Computed values

formula  space group  functional  result
La2GaSe  Cmcm  r²SCAN+rVV10  electrons per atom (filled shells, La 5d) 2.1; band centre from the Fermi level (filled shells, La 5d) -2.20 eV; electrons per atom (filled shells, La 4f) 0.1; band centre from the Fermi level (filled shells, La 4f) -1.89 eV; electrons per atom (filled shells, Ga 4s) 1.1; band centre from the Fermi level (filled shells, Ga 4s) -5.66 eV
Mn3TeS8  R-3m  r²SCAN+rVV10  electrons per atom (filled shells, Mn 3d) 5.3; band centre from the Fermi level (filled shells, Mn 3d) -3.94 eV; electrons per atom (filled shells, Te 5s) 1.9; band centre from the Fermi level (filled shells, Te 5s) -12.28 eV; electrons per atom (filled shells, Te 5p) 3.0; electrons per atom (filled shells, S 3p) 4.5